DFT results

| formula | symmetry | functional | result |
|---|---|---|---|
| Sc2AuSi | Amm2 | r2SCAN | ρλ product along the least favorable axis 49.8 ×10⁻¹⁶ Ω m² |
| tetragonal V5B2Sb | I4/mcm | r2SCAN | ρλ product along the least favorable axis 37.6 ×10⁻¹⁶ Ω m² |
| tetragonal LaCu2Ga2 | I4/mmm | r2SCAN | ρλ product along the least favorable axis 12.0 ×10⁻¹⁶ Ω m² |
| Ti4Mn2Ga5 | P2/m | r2SCAN | ρλ product along the least favorable axis 42.8 ×10⁻¹⁶ Ω m² |
| monoclinic Zr4Ru2In5 | P2/m | r2SCAN | ρλ product along the least favorable axis 28.6 ×10⁻¹⁶ Ω m² |
| orthorhombic Ca3Pd3Ag | Cmcm | r2SCAN | ρλ product along the least favorable axis 24.0 ×10⁻¹⁶ Ω m² |
| Sc3RhO | I4/mcm | r2SCAN | ρλ product along the least favorable axis 16.8 ×10⁻¹⁶ Ω m²; charge-current spin polarization P_j 3 % |
| hexagonal CaMg2Cu3 | P63/mmc | r2SCAN | ρλ product along the least favorable axis 14.0 ×10⁻¹⁶ Ω m² |
| orthorhombic BaCaMg | Imma | r2SCAN | ρλ product along the least favorable axis 34.2 ×10⁻¹⁶ Ω m²; charge-current spin polarization P_j 3 % |
| tetragonal CaAg2SbS4 | I-4m2 | r2SCAN | ρλ product along the least favorable axis 65.1 ×10⁻¹⁶ Ω m² |
| Ti3CS | Cmcm | r2SCAN | ρλ product along the least favorable axis 29.1 ×10⁻¹⁶ Ω m² |
| tetragonal MgPt2Au | P4/mmm | r2SCAN | ρλ product along the least favorable axis 10.7 ×10⁻¹⁶ Ω m² |
| monoclinic Ca3Cu3Ga | C2/m | r2SCAN | ρλ product along the least favorable axis 36.0 ×10⁻¹⁶ Ω m² |
| tetragonal La2Pd3CuP4 | P-4m2 | r2SCAN | ρλ product along the least favorable axis 46.1 ×10⁻¹⁶ Ω m² |
| tetragonal La4AgGa | P4/mcc | r2SCAN | ρλ product along the least favorable axis 30.8 ×10⁻¹⁶ Ω m² |
| Zr3Fe2Zn3 | P-62m | r2SCAN | ρλ product along the least favorable axis 43.2 ×10⁻¹⁶ Ω m²; charge-current spin polarization P_j 31 % |
| monoclinic Nb2Rh4Zn3 | C2/m | r2SCAN | ρλ product along the least favorable axis 34.3 ×10⁻¹⁶ Ω m² |
| orthorhombic Ca2CuNiN2 | Pmmm | r2SCAN | ρλ product along the least favorable axis 975 ×10⁻¹⁶ Ω m² |
| La2ScPd9 | P4/mmm | r2SCAN | ρλ product along the least favorable axis 36.6 ×10⁻¹⁶ Ω m² |
| tetragonal La5Pd2As | I4/mcm | r2SCAN | ρλ product along the least favorable axis 43.5 ×10⁻¹⁶ Ω m²; charge-current spin polarization P_j -9 % |
| tetragonal Rh2CuAl4 | P4/mmm | r2SCAN | ρλ product along the least favorable axis 9.65 ×10⁻¹⁶ Ω m² |
| tetragonal Sr2Au4Ga3Bi | P-4m2 | r2SCAN | ρλ product along the least favorable axis 31.8 ×10⁻¹⁶ Ω m² |
| monoclinic La5Pt2Ge5 | C2/m | r2SCAN | ρλ product along the least favorable axis 58.9 ×10⁻¹⁶ Ω m² |
| orthorhombic Mg5NbRh6 | Cmmm | r2SCAN | ρλ product along the least favorable axis 14.7 ×10⁻¹⁶ Ω m² |